Computed values

Mo2SSe2Te (P3m1), (0001) plane strained biaxially by +1.5%, remaining dimensions unchanged by PBE+D3(BJ) → effective mass of electrons 0.64 m_e
ZrCs2BrI5 (I4mm) by r2SCAN+D3(BJ)-ATM (remark: doubtful) → effective mass of electrons 1.17 m_e
Sr2OCl2 (Cmmm), at a pressure of 1.5 GPa by GLLB-SC → effective mass of electrons 0.60 m_e
Hf2CaBaO6 (P4/mmm), at a pressure of 5 GPa by PBE → effective mass of electrons 0.49 m_e
AlSc4N5 (Immm) by r2SCAN+rVV10 (remark: doubtful) → effective mass of electrons 0.29 m_e
Mg2C2O3S3 (C2) by RPBE → effective mass of electrons 2.51 m_e
SnPbBa2F8 (P4mm) by PBE+D3(BJ) → effective mass of electrons 0.64 m_e
Cs2AgYI6 (P4/mmm) by r²SCAN → effective mass of electrons 0.55 m_e
tetragonal perovskite TiBaO3 by PBEsol → effective mass of electrons 0.59 m_e [measured: electron mass = 6.5 m_e (n-type)]
MnCuO2 (P-1), at a pressure of 4.5 GPa by AM05 → effective mass of electrons 0.82 m_e
Al5Ga3N8 (Cm) by PBE → effective mass of electrons 0.27 m_e
Al3B5N8 (Cm), ε_[100] = +1%, uniaxial by PBEsol → effective mass of electrons 0.42 m_e
orthorhombic SiSe2, (100) plane strained biaxially by +3%, remaining dimensions unchanged by rev-vdW-DF2 → effective mass of electrons 0.65 m_e
GeC2O6 (C222) by r²SCAN → effective mass of electrons 0.70 m_e
Ga2GeSiO7 (Cm), on the lattice of In2GeSiO7 by r²SCAN → effective mass of electrons 0.27 m_e
MoWS4, 2D sheet, uniaxial strain ε_xx = +0.75%, x ∥ shortest lattice vector by PBE → effective mass of electrons 0.39 m_e